DFT results

Within r2SCAN, BiSbSc$_8$Te$_6$ (Fmm2) (-2% strain applied along the [010] axis) is found to have a distance from Bi to its farthest first-shell neighbor of 2.975 Å and a mean transverse strain ε$_{trans}$ of 0.805 %.